Simulation summary

Task: estimate the r2SCAN+rVV10 result for a Sb monomer on Ta(110).
Answer: d_min(adatom–Ta) at the lowest-energy adsorption site 2.76 Å, height h at the preferred adsorption site, above the top atom of the clean surface 2.13 Å, atoms-in-molecules (AIM) charge at the lowest-energy site -0.71 e and adatom local spin magnetic moment, magnitude, by Hirshfeld analysis at the energetically most favorable site 0.00 μB

Task: estimate the rev-vdW-DF2 result for a single adsorbed indium atom on bare (0001)-oriented theta-TaN terminated by its tantalum plane.
Answer: d_min(adatom–Ta) at the lowest-energy adsorption site 3.01 Å, height h at the preferred adsorption site, above the top atom of the clean surface 2.47 Å, atoms-in-molecules (AIM) charge at the lowest-energy site 0.08 e and adatom local spin magnetic moment, magnitude, by Hirshfeld analysis at the energetically most favorable site 0.00 μB